DFT results

hydroxylated (-111) surface of monoclinic HfO2 with 2.3 terminal and 2.3 bridging OH groups per nm², C atom (in C3H9Si; bonded to 3 H and Si; one of 3 alike) of the adsorbed product of the step O-H* + SiMe3(NMe2) → O-SiMe3* + HNMe2, coverage 0.76 per nm² by r²SCAN ΔSCF on r²SCAN+rVV10 geometries (remark: its lab check passed, but had no case like this; the product may have lower forms) -> binding energy Eb of the carbon 1s level with respect to the vacuum level of the surface without adsorbates (calibrated to one measured line) 289.30 eV
α-cristobalite SiO2(101) with 4.9 single silanols per nm², C atom (in C4H9AlO; bonded to 2 H and Al) of the adsorbed product of the step O-AlMe(OiPr)* + H → O-Al(OiPr)(CH2)* + H2 (earlier: AlMe2(OiPr) monomer binds at O-H and loses Me as CH4), coverage 0.61 per nm² by PBEsol ΔSCF on r²SCAN+rVV10 geometries (remark: its lab check passed, but had no case like this; the product may have lower forms; about the mean of a spin-split line) -> binding energy Eb of the carbon 1s level with respect to the vacuum level of the surface without adsorbates (calibrated to one measured line) 290.07 eV
O(2×2)/Ru(0001) surface with hcp-site O at 1/4 ML coverage, C atom (bonded to 3 H and Si; C-Si 1.86 Å; one of 2 alike) of intact adsorbed SiMe3(NEt2), coverage 0.99 per nm² by PBEsol ΔSCF on r²SCAN+rVV10 geometries (remark: its lab check passed, but had no case like this; the hole is probably overscreened in this small cell) -> binding energy of the C 1s photoemission line (zero at the Fermi level, calibrated using one measured line) 284.24 eV
monoclinic ZrO2(-111) hydroxylated to 4.5 bridged OH groups/nm², C atom (bonded to 2 O and C) of intact adsorbed acetic acid, coverage 0.75 per nm² by r²SCAN ΔSCF on r²SCAN+rVV10 geometries (remark: its lab check passed, but had no case like this; at best metastable, as a reacted form is lower; a bond of the surface opens; less sure, as electrons probably drifted into a level that the hole pulls down) -> binding energy Eb of the carbon 1s level with respect to the vacuum level of the surface without adsorbates (calibrated to one measured line) 293.76 eV
bare Mo(110) slab, C atom (in C6H5S; bonded to H and 2 C, and to Mo of the surface; C-C 1.43 to 1.44 Å, C-surface Mo 2.55 Å; one of 2 alike) of reacted PhSH (split into C6H5S (on Mo) and H (on Mo)), coverage 0.89 per nm² by PBEsol ΔSCF on r²SCAN+rVV10 geometries (remark: its lab check passed, but had no case like this; other products may be lower) -> binding energy of the C 1s photoemission line (zero at the Fermi level, calibrated using one measured line) 284.75 eV
amorphous Si3N4 (NH2: 4.3 nm⁻², NH: 4.3 nm⁻²), C atom (bonded to 3 H and Al; one of 2 alike) of intact adsorbed AlMe2Cl, coverage 0.86 per nm² by r²SCAN ΔSCF on r²SCAN+rVV10 geometries (remark: its lab check passed, but had no case like this; one small patch, and a learned potential made the glass; the surface is metastable, as it has a lower form) -> binding energy Eb of the carbon 1s level with respect to the vacuum level of the surface without adsorbates (calibrated to one measured line) 287.07 eV
bare Ir(111) slab, C atom (in C6H18N3Si; bonded to 3 H and N; C-N 1.45 Å) of reacted SiH(NMe2)3 (split into C6H18N3Si (on Ir) and H (on Ir)), coverage 0.98 per nm² by RPBE ΔSCF on r²SCAN+rVV10 geometries (remark: its lab check passed, but had no case like this; other products may be lower; the hole is probably overscreened in this small cell) -> binding energy of the C 1s photoemission line (zero at the Fermi level, calibrated using one measured line) 285.69 eV
amorphous Al2O3 surface at a coverage of 7.2 OH per nm², C atom (bonded to 2 H and 2 C; C-C 1.52 to 1.53 Å) of intact adsorbed butanal, coverage 0.90 per nm² by r²SCAN ΔSCF on r²SCAN+rVV10 geometries (remark: one small patch, and a learned potential made the glass; the surface is metastable, as it has a lower form) -> binding energy Eb of the carbon 1s level with respect to the vacuum level of the surface without adsorbates (calibrated to one measured line) 291.11 eV
clean CoSi2(111) surface with Si–Co–Si trilayer termination, C atom (in CH3Zn; bonded to 3 H and Zn) of reacted ZnMe2 (split into CH3Zn (on Co) and CH3 (on Si)), coverage 0.91 per nm² by RPBE ΔSCF on r²SCAN+rVV10 geometries (remark: its lab check passed, but had no case like this; other products may be lower) -> binding energy of the C 1s photoemission line (zero at the Fermi level, calibrated using one measured line) 283.06 eV
bare Rh(111) slab, C atom (in C6H18HfN3; bonded to 3 H and N; C-N 1.45 Å) of the adsorbed product of the step Hf(NMe2)4 → Hf(NMe2)3* + NMe2*, coverage 1.01 per nm² by RPBE ΔSCF on r²SCAN+rVV10 geometries (remark: its lab check passed, but had no case like this; the product may have lower forms; the hole is probably overscreened in this small cell) -> binding energy of the C 1s photoemission line (zero at the Fermi level, calibrated using one measured line) 285.61 eV
bare TiN(100), C atom (bonded to 2 O and C, and to N of the surface) of intact adsorbed CF3COOH, coverage 0.86 per nm² by RPBE ΔSCF on r²SCAN+rVV10 geometries (remark: its lab check passed, but had no case like this; at best metastable, as a reacted form is lower) -> binding energy of the C 1s photoemission line (zero at the Fermi level, calibrated using one measured line) 289.14 eV
AlN(0001), with NH2 on three in four of the top Al atoms and NH3 on the rest, C atom (in C4HF5; bonded to F and 2 C, and to N of the surface) of reacted hexafluorobutadiene (split into C4HF5 (with H from the slab, on N) and F (with no bond to the surface)), coverage 1.00 per nm² by HSE06 ΔSCF on r²SCAN+rVV10 geometries (remark: its lab check passed, but had no case like this; the slab has an unscreened polarization field; the slab's own field lowers the top's lines by roughly 0.55 eV against the substrate's; other products may be lower) -> binding energy Eb of the carbon 1s level with respect to the vacuum level of the surface without adsorbates (calibrated to one measured line) 292.48 eV
Si(100)-(2×1) with every dimer capped by one OH and one H, the OH groups aligned on one side of the row, C atom (in C11H24N3Zr; bonded to H, 2 C and Zr; one of 5 alike) of reacted ZrCp(NMe2)3 (turned into C11H24N3Zr (with H from the slab, on O)), coverage 0.85 per nm² by PBEsol ΔSCF on r²SCAN+rVV10 geometries (remark: its lab check passed, but had no case like this; other products may be lower) -> binding energy Eb of the carbon 1s level with respect to the vacuum level of the surface without adsorbates (calibrated to one measured line) 289.51 eV
Ge(100)-(2×1), with one OH and one H on each dimer, and every OH on the same side of the row, C atom (in C9H24HfN3; bonded to 3 H and N; one of 3 alike) of the adsorbed product of the step O-H* + Hf(NEtMe)4 → O-Hf(NEtMe)3* + HNEtMe, coverage 0.78 per nm² by HSE06 ΔSCF on r²SCAN+rVV10 geometries (remark: its lab check passed, but had no case like this; the product may have lower forms) -> binding energy Eb of the carbon 1s level with respect to the vacuum level of the surface without adsorbates (calibrated to one measured line) 290.47 eV
gaseous trimethylbismuth (BiMe3), C atom (bonded to 3 H and Bi; one of 3 alike), isolated molecule by HSE06 ΔSCF on r²SCAN+rVV10 geometries (remark: its lab check passed, but lacked some of these elements) -> C 1s XPS binding energy on the vacuum scale with single-line experimental calibration 289.51 eV, C 1s binding energy shift relative to C bonded to 4 H in gas-phase CH4 -1.33 eV
bare, unpassivated (110) NiAl, C atom (bonded to 3 H and C; 4.0 Å above the adsorbate-free surface's top heavy atom) of intact adsorbed iPrOH, coverage 1.08 per nm² by PBEsol ΔSCF on r²SCAN+rVV10 geometries (remark: its lab check passed, but had no case like this; the hole is probably overscreened in this small cell; a charge-transfer final state, so the main line may lie higher) -> binding energy of the C 1s photoemission line (zero at the Fermi level, calibrated using one measured line) 285.94 eV